DFT results

With r²SCAN, with faces that a learned potential relaxed and DFT didn't, we obtain for trigonal Zr2Ta2In2C3 (space group P-3m1) a formation energy of a 5 nm particle, from slabs that a learned potential relaxed and DFT didn't of -0.457 eV per atom.

Calculations on tetragonal Hg2InGa (space group I-42d) (face: (0 0 1)) with r²SCAN+rVV10, with faces that a learned potential relaxed and DFT didn't yield a formation energy of a 5 nm particle, from slabs that a learned potential relaxed and DFT didn't of 0.165 eV per atom.

Calculations on trigonal RbAl3SnAs4 (space group P3m1) with r²SCAN+rVV10, with faces that a learned potential relaxed and DFT didn't yield a formation energy of a 5 nm particle, from slabs that a learned potential relaxed and DFT didn't of -0.371 eV per atom.

Calculations on orthorhombic Zn9GeS10 (space group C222_1) with r²SCAN, with faces that a learned potential relaxed and DFT didn't yield a formation energy of a 5 nm particle, from slabs that a learned potential relaxed and DFT didn't of -0.785 eV per atom.